DFT results

Mn2FeCo5Sn2(001) in I4/mmm, slab: large by DFT-r2SCAN -> E_ads(H) from r2SCAN 0.46 eV, r2SCAN-calculated adsorption energy E_ads for CO -0.70 eV, ΔE(H*) − ΔE(CO*) computed with r2SCAN 1.16 eV
Mg2Zr3N5 in C2/m by DFT-r2SCAN -> E_ads(H) from r2SCAN -0.22 eV
Ti2Cu4Pb(010) in Cmcm, slab: large by DFT-r2SCAN -> E_ads(H) from r2SCAN -0.29 eV, r2SCAN-calculated adsorption energy E_ads for OH -0.23 eV, ΔE(H*) − ΔE(OH*) computed with r2SCAN -0.06 eV
Hf3Os2InBi(001) in I4/mmm, slab: large by DFT-r2SCAN -> E_ads(H) from r2SCAN -0.02 eV
NiInSb(111) in F-43m, slab: large by DFT-r2SCAN -> E_ads(H) from r2SCAN -0.01 eV, r2SCAN-calculated adsorption energy E_ads for CO -0.99 eV, ΔE(H*) − ΔE(CO*) computed with r2SCAN 0.98 eV
Ni2Pt3 in I4/mmm, (105) surface by DFT-r2SCAN -> E_ads(H) from r2SCAN -0.51 eV, E_ads(S) from r2SCAN -1.71 eV, r²SCAN adsorption energy difference ΔE_H* − ΔE_S* 1.20 eV
W2Ni3Si(10-11) in R-3m, slab: large by DFT-r2SCAN -> E_ads(H) from r2SCAN -0.88 eV, E_ads(N) from r2SCAN -1.78 eV, r²SCAN adsorption energy difference ΔE_H* − ΔE_N* 0.90 eV
TaNb2Ni9 in I4/mmm, slab: large by DFT-r2SCAN (remark: −0.80 eV and −0.90 eV on other faces) -> E_ads(H) from r2SCAN -0.66 eV
LiAu2(010) in Cmcm, slab: large by DFT-r2SCAN -> E_ads(H) from r2SCAN -0.20 eV, E_ads(S) from r2SCAN -1.54 eV, r²SCAN adsorption energy difference ΔE_H* − ΔE_S* 1.34 eV
PtGa(001) in Pnma by DFT-r2SCAN -> E_ads(H) from r2SCAN -0.16 eV, E_ads(S) from r2SCAN -0.15 eV, r²SCAN adsorption energy difference ΔE_H* − ΔE_S* -0.01 eV
PdAu10ZnTl6As4P8(001) in Pm, slab: large by DFT-r2SCAN -> E_ads(H) from r2SCAN 0.05 eV, r2SCAN-calculated adsorption energy E_ads for CO -0.58 eV, ΔE(H*) − ΔE(CO*) computed with r2SCAN 0.63 eV
Fe3B4(121) in Immm, slab: large by DFT-r2SCAN -> E_ads(H) from r2SCAN -0.56 eV
Ag8WSb7Te16(10-14) in R-3m, slab: large by DFT-r2SCAN -> E_ads(H) from r2SCAN -0.20 eV, E_ads(Cl) from r2SCAN -1.06 eV, r²SCAN adsorption energy difference ΔE_H* − ΔE_Cl* 0.86 eV
Mn3Fe7B10(001) in Pccn, slab: large by DFT-r2SCAN -> E_ads(H) from r2SCAN -0.05 eV
Zr3C2O2(0001) in R-3m, slab: large by DFT-r2SCAN -> E_ads(H) from r2SCAN 0.19 eV
YHfSb(001) in I4/mmm, slab: large by DFT-r2SCAN -> E_ads(H) from r2SCAN -0.49 eV
PtCd(001) in Pmma by DFT-r2SCAN -> E_ads(H) from r2SCAN -0.52 eV, E_ads(S) from r2SCAN -1.06 eV, r²SCAN adsorption energy difference ΔE_H* − ΔE_S* 0.54 eV
Pd2AuPb(111) in P4/mmm, slab: large by DFT-r2SCAN -> E_ads(H) from r2SCAN -0.20 eV, E_ads(S) from r2SCAN -0.90 eV, r²SCAN adsorption energy difference ΔE_H* − ΔE_S* 0.70 eV
Ti2CuSb3 in P-4m2, (110) surface, slab: large by DFT-r2SCAN -> E_ads(H) from r2SCAN -0.30 eV, r2SCAN-calculated adsorption energy E_ads for CH3 0.95 eV, ΔE(H*) − ΔE(CH3*) computed with r2SCAN -1.25 eV
alpha-MnAs in P63/mmc, (10-10) surface, slab: large by DFT-r2SCAN -> E_ads(H) from r2SCAN -0.11 eV, r2SCAN-calculated adsorption energy E_ads for CO -0.66 eV, ΔE(H*) − ΔE(CO*) computed with r2SCAN 0.54 eV
Rh7In3Sn6(10-10) in P-31m, slab: large by DFT-r2SCAN -> E_ads(H) from r2SCAN -0.19 eV, E_ads(S) from r2SCAN -0.70 eV, r²SCAN adsorption energy difference ΔE_H* − ΔE_S* 0.51 eV
PtIn(0001) in P6/mmm by DFT-r2SCAN -> E_ads(H) from r2SCAN -0.51 eV, E_ads(S) from r2SCAN -0.74 eV, r²SCAN adsorption energy difference ΔE_H* − ΔE_S* 0.23 eV
Na4RuIr3Ge4(10-1) in Pm by DFT-r2SCAN -> E_ads(H) from r2SCAN -0.96 eV, r2SCAN-calculated adsorption energy E_ads for CO -2.55 eV, ΔE(H*) − ΔE(CO*) computed with r2SCAN 1.58 eV
Zr8Ge3Si12P in Pmm2, (001) surface, slab: large by DFT-r2SCAN -> E_ads(H) from r2SCAN -0.66 eV, E_ads(S) from r2SCAN -1.41 eV, r²SCAN adsorption energy difference ΔE_H* − ΔE_S* 0.75 eV
CuInPb2(001) in P4/nmm by DFT-r2SCAN -> E_ads(H) from r2SCAN 0.65 eV
Sc4AsTe4(001) in I4/m, slab: large by DFT-r2SCAN -> E_ads(H) from r2SCAN 0.37 eV, E_ads(N) from r2SCAN 0.11 eV, r²SCAN adsorption energy difference ΔE_H* − ΔE_N* 0.27 eV
ordered PtIn0.75Ga0.25 in P21/m, slab: large by DFT-r2SCAN -> E_ads(H) from r2SCAN -0.39 eV, E_ads(S) from r2SCAN -0.17 eV, r²SCAN adsorption energy difference ΔE_H* − ΔE_S* -0.22 eV
PdBi2(100) in Pa-3, slab: large by DFT-r2SCAN -> E_ads(H) from r2SCAN 0.50 eV, r2SCAN-calculated adsorption energy E_ads for CO -0.32 eV, ΔE(H*) − ΔE(CO*) computed with r2SCAN 0.82 eV
Sc2W3C5(10-110) in R-3m, slab: large by DFT-r2SCAN -> E_ads(H) from r2SCAN -0.55 eV
FeSi-type PtAl(100), slab: large by DFT-r2SCAN -> E_ads(H) from r2SCAN -0.26 eV, r2SCAN-calculated adsorption energy E_ads for CO -1.41 eV, ΔE(H*) − ΔE(CO*) computed with r2SCAN 1.15 eV
Ta2Si3As(001) in Pmma, slab: large by DFT-r2SCAN -> E_ads(H) from r2SCAN -0.42 eV, E_ads(S) from r2SCAN -1.19 eV, r²SCAN adsorption energy difference ΔE_H* − ΔE_S* 0.77 eV
Cu4Te2SeS(112) in I-42m, slab: large by DFT-r2SCAN -> E_ads(H) from r2SCAN -0.54 eV, r2SCAN-calculated adsorption energy E_ads for OOH 4.12 eV, ΔE(H*) − ΔE(OOH*) computed with r2SCAN -4.66 eV